* BeCu$_{2}$Br$_{4}$(100) (I-42m), t$_{film}$ = 11.2 Å: PET-MAD-S 1.6 (machine-learned potential) γ$_{surf}$ 0.15 J/m²
* Y$_{2}$AlCo$_{2}$Ir (C2/m): revTPSS calculated band gap E$_{g}$ 0.00 eV
* CdZnGeO$_{4}$ (I2$_{1}$2$_{1}$2$_{1}$), $\mathrm{Si_{Ge}}$ center, 1/4 substitution: PBEsol calculated max. energy gap near E$_{F}$ 1.596 eV, calculated E$_{LUMO}$ − E$_{HOMO}$ 1.596 eV
* Sc$_{4}$AlInN$_{6}$ (Cmmm): PET-OMat-S+D3(BJ) (machine-learned potential) bulk modulus 201 GPa
* double perovskite Ba$_{2}$ScSbO$_{6}$, $\mathrm{Bi_{Sb}}$ center, 1/4 substitution: PBEsol ΔE$_{sub}$ 2.68 eV
* LuScMnFe3C4 (C2): SOGGA11 density of states within about 0.4 eV of the Fermi energy 0.628 states/eV per atom, energy of mixing ΔE$_{mix}$ (reference states: LuScMn$_{4}$C$_{4}$ and LuScFe$_{4}$C$_{4}$, both in space group F222) -3.031 meV/atom
* Pd$_{5}$Sn (C2/m): HSEsol calculated band gap E$_{g}$ 0.00 eV
* BeHg2Te3 (Cmc21): GAM calculated minimum direct band gap 0.495 eV
* CdNiC$_{2}$O$_{6}$ (R-3), neutral $\mathrm{V_{C}}$ center, simulation box of 40 atoms: SOGGA net magnetic moment of the simulation cell (spin only) 8.014 Bohr magnetons, largest local spin magnetic moment μ$_{spin}$ 1.592 Bohr magnetons
* SnGe2Si3N8 (Imm2), C substituting for N (next to 2 Ge and 2 Si), 1 in 16: HSE06 calculated E$_{LUMO}$ − E$_{HOMO}$ 0.000 eV
* Hf$_{2}$TiPt$_{2}$NiAl$_{3}$ (Amm2): WC density of states within about 0.4 eV of the Fermi energy 0.471 states/eV per atom
* MnCo2Al3 (P4/mmm), (110) surface, 4.0 Å film: PBEsol+DMFT largest paramagnetic-state d-shell local moment at long times 3.091 Bohr magnetons, maximum short-time (τ = 0) d-shell moment 3.332 Bohr magnetons
* ZrCuGa (P-6m2), (11-20) surface, 8.3 Å film: HISS (remark: doubtful: the cells may differ in a second way, such as a distortion that only some of them made, so their differences needn't come from the stated change) work function Φ 4.39 eV
* NbRh$_{2}$Al (P4/mmm), neutral $\mathrm{Rh_{Al}}$ center, simulation box of 32 atoms: PBEsol density of states within about 0.4 eV of the Fermi energy 0.667 states/eV per atom
* ordered NbAs$_{0.125}$P$_{0.875}$ (P1), neutral $\mathrm{O_{i}}$ center, simulation box of 32 atoms: r²SCAN maximum atomic displacement in the host lattice 0.132 Å
* NiB4 (R-3m), (11-20) surface, 5.8 Å film: HSE12s density of states within about 0.2 eV of the Fermi energy 0.071 states/eV per atom
* Ti$_{2}$WAl (P4/mmm), neutral $\mathrm{Al_{W}}$ center, simulation box of 32 atoms: r²SCAN density of states within about 0.4 eV of the Fermi energy 0.591 states/eV per atom
* Ti$_{3}$MoC$_{3}$ (Cmcm): r2SCAN+SOC density of states within about 0.4 eV of the Fermi energy 0.331 states/eV per atom
* ordered In$_{0.6}$Al$_{0.4}$P (C2/m): PET-MAD-S 1.6 (machine-learned potential) Hill shear modulus 56.03 GPa, polycrystalline Young's modulus (Hill) 138.9 GPa, Poisson's ratio ν$_{H}$ in the Hill approximation 0.240, longitudinal sound speed in the polycrystalline material 5.785 km/s, v$_{t}$ (polycrystal) 3.384 km/s, elastic-constant Debye temperature T$_{D}$ 420.3 K
* Co$_{3}$PtPd$_{2}$, thin film exposing the (100) face, approximately 11 Å thick, indexed in the ordered unit cell, with Cu on the outermost Pd sites: HSE06 magnetic moment 1.17 μB/atom
* In$_{13}$SnP$_{8}$As$_{4}$Sb$_{2}$ (C2): r²SCAN lattice parameter a 6.090 Å, b-axis lattice constant 42.34 Å, lattice parameter c 6.091 Å
* GaAl6P2As5 (Imm2), neutral Al interstitial, 28-atom cell, from the pure elements: r2SCAN+SOC (remark: doubtful: it includes the strain energy of another functional's geometry) formation enthalpy 3.39 eV
* MgTiTa(110) (P4/nmm), t$_{film}$ = 4.6 Å: PET-MAD-S 1.6 (machine-learned potential) γ$_{surf}$ 1.67 J/m²
* BaRhTeO$_{6}$, thin film exposing the (11-20) face, approximately 8 Å thick, indexed in the ordered unit cell, with S on the outermost O sites: PBEsol magnetic moment 0.04 μB/atom